compound, functional, remark, result
BaCu2Se2(001)/AlGaN2(010) [wurtzite (10-10)] junction, r²SCAN+rVV10, -, work of interfacial separation 1.56 J m-2; shortest nearest-neighbor distance across the interface 1.90 Å; interface dipole 0.02 eV
Hf3Te2(001)/Ni3Ge(100) junction, r²SCAN+rVV10, -, work of interfacial separation 2.23 J m-2; shortest nearest-neighbor distance across the interface 2.53 Å; work function difference (Hf3Te2 minus Ni3Ge) -1.06 eV
PbBr2(001)/rhombohedral MoS2(0001) stack, r²SCAN+rVV10 with HSE06 band edges, -, VBM of PbBr2 relative to MoS2 -1.21 eV
NbB on Si(111), r2SCAN, -, areal energy density of the interface 1.14 J m-2
LaRh2(111) on top of cubic HfO2(111), r²SCAN+rVV10 with HSE06 band edges, this method failed a lab check: a barrier's change between two metals on one substrate, n-type Schottky barrier height 1.44 eV; p-type Schottky barrier height 3.99 eV
"Mo3Si deposited on Si(100), with Se segregated at the interface", r2SCAN, -, areal energy density of the interface 1.33 J m-2
β-NaFeO2-structured MgSiN2(010) covered by Pd(001), r²SCAN+rVV10, this method failed its lab check, "work of separation (WoS) 2.05 J m-2; effective work of adhesion min(W_sep, 2γ_metal) 2.05 J m-2; θc 91 degrees"
a-Sc0.6Ge0.4O1.7/4H-SiC interface, r²SCAN with hybrid band edges, a learned potential made the glass; this method failed a lab check: barrier for electrons, CBM of Sc0.6Ge0.4O1.7 relative to 4H-SiC 0.598 eV
TaB2 deposited on AlGaSb2(001), r2SCAN, -, areal energy density of the interface 1.42 J m-2
CrSb(0001) on top of cubic ZrO2(111), r²SCAN+rVV10 with HSE06 band edges, this method failed a lab check: a barrier's change between two metals on one substrate, n-type Schottky barrier height 0.49 eV; p-type Schottky barrier height 4.50 eV
KN3(100)/V2O5(001) junction, r²SCAN+rVV10, -, work of interfacial separation 0.32 J m-2; shortest nearest-neighbor distance across the interface 2.83 Å; interface dipole -1.70 eV
Au(100)–monolayer phosphorene interface, r²SCAN+rVV10, -, unrelaxed interfacial cleavage energy 1.077 J m-2; interfacial separation d_int 2.491 Å; contact work function 5.176 eV; change in vacuum level upon adsorption of the 2D material -0.576 eV
Sm2O2Te(101)/MgH2(110) junction, r²SCAN+rVV10, -, work of interfacial separation 0.92 J m-2; shortest nearest-neighbor distance across the interface 2.04 Å; interface dipole -2.00 eV
R-3m PtCoO2(0001) on I4/mcm Mo5Si3(110), r²SCAN+rVV10, -, work of interfacial separation 6.42 J m-2; shortest nearest-neighbor distance across the interface 2.45 Å; work function difference (PtCoO2 minus Mo5Si3) 0.82 eV
Ag3Sn(001)/HfS2(0001) junction, r²SCAN+rVV10, -, shortest nearest-neighbor distance across the interface 2.62 Å; interface dipole -0.84 eV
a-Pr0.7Al0.3O1.5/GaN interface, r²SCAN with hybrid band edges, a learned potential made the glass; 4f levels left out, VBM of GaN relative to Pr0.7Al0.3O1.5 0.441 eV
NbSi2 deposited on diamond(100), r²SCAN with HSE06 band edges, this method failed its lab check, n-type Schottky barrier height 4.42 eV; p-type Schottky barrier height 0.88 eV
Sn(100) on ZrC(110) (rock salt structure), r²SCAN+rVV10, -, equilibrium interface separation deq 2.27 Å
NaInSe2(10-14)/Pb2ZrTiO6(110) [perovskite (100)] stack, r²SCAN+rVV10 with HSE06 band edges, -, VBM of NaInSe2 relative to Pb2ZrTiO6 0.70 eV
"a-SiO2/largely crystalline HfO2 with a dipole layer of mixed oxide, 75% La plus 25% Tl", r²SCAN with HSE06's opening, a learned potential made the glass, calculated band gap of the slab 4.559 eV
bilayer with HfS2 on top of Bi2Te2Se, r²SCAN+rVV10 with HSE06 band edges, this method failed a lab check: barrier for holes, VBM of Bi2Te2Se relative to HfS2 1.164 eV
a-Si0.7Zn0.3O1.7/4H-SiC interface, r2SCAN, a learned potential made the glass, insulator density 2.815 g cm⁻³; electronic contribution to the insulator's dielectric constant 2.365
"Sc5Si3 on Si(110), with segregated Cl", r2SCAN, -, areal energy density of the interface 0.08 J m-2
W5Si3 deposited on AlSb(110), r2SCAN, -, areal energy density of the interface 1.48 J m-2